Calculated properties

Formula; Symmetry; Case; Method; Remark; Result
gaseous VOF; -; name: fluorooxovanadium; binary-encounter-Bethe (BEB) theory on G0W0 levels//ωB97X-D3(BJ); not checked against measurements; "electron-impact ionisation rate coefficient for Maxwellian electrons at kT = 2 eV 1.3e-16 m³/s; electron-impact ionisation rate coefficient for Maxwellian electrons at kT = 3 eV 1.1e-15 m³/s; electron-impact ionisation rate coefficient for Maxwellian electrons at kT = 5 eV 7.8e-15 m³/s; electron-impact ionisation rate coefficient for Maxwellian electrons at kT = 10 eV 4.2e-14 m³/s"
S(ads) on the Mo (111) facet; -; 1.9 S atoms/nm², most stable site; BEEF-vdW on rescaled rev-vdW-DF2 geometries; the same calculation in rev-vdW-DF2 missed its lab check on pure metals; adsorption energy Ead of sulfur with μ_S = E(H₂S) − E(H₂) (gas-phase molecules, Ead < 0 exothermic) -2.58 eV
fluorinated (001) surface of monoclinic HfO₂ with a bridging F coverage of 7.6 nm⁻²; -; Cl atom (bonded to B, and to Hf of the surface) of intact adsorbed BCl3, coverage 0.95 per nm²; PBEsol ΔSCF on r2SCAN+rVV10 geometries; "its lab check passed, but had no case like this; one of several forms of this termination; the surface is metastable, as it has a lower form; partly dissociated, with a bond stretched by over 18%"; Cl 2p3/2 BE (vs. E_vac of the adsorbate-free surface, one-point calibration to experiment) 204.41 eV
non-crystalline In-Zn oxide of metal composition In:Zn = 5:1; -; "O atom (bonded to 3 In; to 2 In and 1 Zn without the defect; 3.13 Å from the defect) at interstitial H (charge -1; as H on metal; nearest metals Zn at 1.7 Å, In at 2.2 Å, In at 2.4 Å, Zn at 3.1 Å and In at 3.1 Å)"; LAK on r2SCAN geometries; "such values missed their lab check; a learned potential made the glass; usually not the lowest form at this charge; includes a lasting rearrangement of the glass"; ¹⁷O quadrupolar coupling constant C_Q 3.34 MHz
Si0.5Ge0.5(100)-(2×1), with one H on each dimer atom; -; one impact of a neutral 25 eV Ar atom, incident along the normal, aimed at a point 0.1 Å from the highest Si atom, on a line that passes 0.50 Å from H 1.4 Å above the top and 0.10 Å from Si at the top, slab at 0 K; r2SCAN molecular dynamics; one trajectory, not a mean; maximum H recoil energy in the slab 2.41 eV
Si(110) covered with hydrogen except at the reacting site; -; band of the Ge-C stretch of CH3 bonded to Ge (one mode per cell) at the reacting site before the step CH3* + H* → CH4(g) (at two bonded surface atoms (Ge-CH3 and Ge-H)), 1.3 nm² cell; rev-vdW-DF2; not checked against measurements; integrated IR absorption intensity per cell, polarised along the surface normal 2.0 km/mol
zirconium carbide (ZrC); #225; vacancy-assisted In migration, on Zr's site, paired with a vacancy of Zr, rich limits set by the pure elements or spontaneous vacancies, ignoring other compounds; optB86b-vdW on r2SCAN geometries; "the same calculation in r2SCAN missed its lab check; a lower path may be missing; diffusion in real samples may be far faster"; "activation energy of diffusion with equilibrium vacancies, Zr-rich 10.14 eV; activation energy of diffusion with equilibrium vacancies, C-rich 8.95 eV"
SiH₃Cl* dissociation to SiH₂Cl* + H* on the Ru/Si termination of CsCl-type RuSi(110), Cl-precovered at 7.2 nm⁻²; -; 0.97 nm² cell; optB88-vdW//rev-vdW-DF2; "the same calculation in rev-vdW-DF2 missed its lab check on clean surfaces' barriers; the layer rearranges into a higher form than its reference, and a lower one may exist; the surface itself rearranges"; reaction barrier measured from the adsorbed reactant 0.27 eV
rutile TiO₂ supercell (16 formula units) with 1 La and 1 Sb substituting for Ti atoms; -; lowest arrangement found, stress-free, space group P1, the ideal rutile cell's axes a ≤ b; PBEsol on r2SCAN+rVV10 geometries; "not checked against measurements; the rutile cell is partly reconstructed; the rutile cell can't hold a distortion that may lower it"; "site-averaged aa component of the Ti Born effective charge tensor 5.85 e; avg. Ti Born effective charge (BEC, bb component) 5.91 e; average dynamical effective charge of titanium in the c direction 6.97 e; site-averaged aa component of the Sb Born effective charge tensor 5.53 e; avg. Sb Born effective charge (BEC, bb component) 5.56 e; average dynamical effective charge of antimony in the c direction 5.84 e"
unsupported (001) nanosheet comprising 6 cationic layers of orthorhombic Pca21-ZrO₂; -; polar axis c, 1×2 cell, with 2 × (OH⁻ added on the positive face and H⁺ added on the negative face), doped with 1 Mg for Zr and 1 O vacancy per 53 Å² cell, dopants in the outermost cation layer at the polarization's positive face; one-shot HSE06 on r2SCAN+rVV10 orbitals and geometries; "not checked against measurements; the doped film is only metastable; includes a lasting rearrangement of the host"; solution energy of Mg taking up rock-salt MgO and giving off monoclinic ZrO₂ 0.221 eV per Mg
180° domain wall on (010) in ferroelectric orthorhombic Pca2_1 HfO₂ with Zr substituted for Hf at the wall; -; with the tetragonal pattern kept and the polar layers in register, at -1% biaxial strain across the polar axis, charge 0, defect at (0, 0, 0) of the non-polar parent's cell, one defect per 53 Å² of wall, wall moving with oxygen staying in its cation tetrahedron; LDA on r2SCAN+rVV10 geometries; "not checked against measurements; may be far too low, as this method favours a form midway through the step"; "energy barrier for the DW to step through the point defect, easy direction of motion 0.092 eV; activation energy for the domain wall to step through the defect (harder direction) 0.132 eV; domain-wall motion barrier without the defect, for the same wall area 0.128 eV"
amorphous Si2N2O; -; reaction Si-N + HCl → Si-Cl + H-N of one molecule with one Si-N bond, at one 1.87 Å bond picked for a low product, with the attacked Si bonded to 1 O and 3 N, and the leaving N to 3 Si at angles of 89° and 153° to the bond; PBE0-D3(BJ) on r2SCAN+rVV10 geometries; "barely checked against measurements; a learned potential made the glass; probably about 0.2 eV too low, to judge by coupled cluster on molecules"; "energy of the transition state with respect to the separated reactants (free molecule and glass) 1.47 eV; energy barrier relative to the most stable pre-reaction complex at the bond 1.41 eV"
(0001)-oriented wurtzite Al₀.₆₇Sc₀.₃₃N sandwiched between bottom Pt(111) and top Pd(111) in short circuit; -; 8 cation planes thick, ordered alloy with zigzag chains of the rarer cation, fcc Pt and fcc Pd strained to fit the film, abrupt single-domain model, at the bottom electrode; LDA on r2SCAN+rVV10 geometries; "the same calculation in r2SCAN+rVV10 missed its lab check; includes any change in the interface's bonding"; electron barrier change ΔΦn upon polarization switching (away from the electrode minus toward it) -0.29 eV
tetragonal rutile tin dioxide; -; point defect La_{Sn}, charge -1, no free-carrier scattering, 1e20 defects/cm³; PBEsol (partly with r2SCAN force constants) + T-matrix and Boltzmann transport; "the same calculation in r2SCAN missed its lab check on dopants that give free carriers; the defect's scattering is probably a little low"; "average phonon-defect scattering rate at 1.5 THz 7.8 ns⁻¹; average phonon-defect scattering rate at 2 THz 47 ns⁻¹; average phonon-defect scattering rate at 3 THz 92 ns⁻¹; average phonon-defect scattering rate at 4 THz 100 ns⁻¹; average phonon-defect scattering rate at 6 THz 120 ns⁻¹; average phonon-defect scattering rate at 8 THz 76 ns⁻¹"
GaN(10-10), with one NH2 on each top Ga and one H on each top N; -; "band of the Ga-N stretch of NH bonded to Ga and Si (mixed with the Si-N stretch of NH bonded to Ga and Si; one mode per cell) at the reacting site after the step N-H* + SiMe3(NMe2) → N-SiMe3* + HNMe2, 1.0 nm² cell"; r2SCAN+rVV10; the product may have lower forms; "average length of the bonds undergoing the stretching vibration 1.893 Å; Cartesian interatomic force constant along the bond 12.4 eV/Å²; participation of the named motion in the band 42 %"
clean diamond(100)-(2×1) surface with symmetric dimers; -; "surface C atom (bonded to 3 C, and to O of the adsorbate; 0.1 Å above the adsorbate-free surface's top heavy atom) beside intact adsorbed acetylacetone (enol), coverage 0.99 per nm²"; HSE06 ΔSCF on r2SCAN+rVV10 geometries; at best metastable, as a reacted form is lower; "C 1s BE (vs. E_vac of the adsorbate-free surface, one-point calibration to experiment) 291.95 eV; carbon 1s core-electron binding energy shift (ΔCEBE) from the same level in the substrate 0.95 eV"